Computed values

Calculations on lithium orthozirconate (Li<sub>4</sub>ZrO<sub>4</sub>) in Cmcm with r²SCAN yield a formation energy per atom of -2.59 eV atom⁻¹. Experiment gives Li4ZrO4 (phase not stated) a formation enthalpy of -567 kcal/mol (single crystal, 298 K).

With r²SCAN, we obtain for CsNaThF<sub>6</sub> in R-3 a formation energy per atom of -3.85 eV atom⁻¹.

Calculations on SrFe<sub>2</sub>Se<sub>4</sub> in I422 with r2SCAN+rVV10 yield a formation energy per atom of -0.95 eV atom⁻¹.

With r2SCAN+rVV10, we obtain for Li<sub>3</sub>Tl<sub>3</sub>Br<sub>10</sub> in P-1 a formation energy per atom of -1.04 eV atom⁻¹.

Calculations on Ac<sub>2</sub>BeO<sub>4</sub> in C2/m with HSE06 yield a formation energy per atom of -3.15 eV atom⁻¹.

With r2SCAN+U+rVV10, we obtain for WNF<sub>3</sub> in Cmc2<sub>1</sub> (spin-paired calculation) a formation energy per atom of -2.07 eV atom⁻¹.

Calculations on Cs<sub>2</sub>NiAs<sub>2</sub> in Cmcm with r2SCANh yield a formation energy per atom of -0.58 eV atom⁻¹.

With r²SCAN, we obtain for Rh<sub>2</sub>BeAl in Cmmm a formation energy per atom of -0.93 eV atom⁻¹.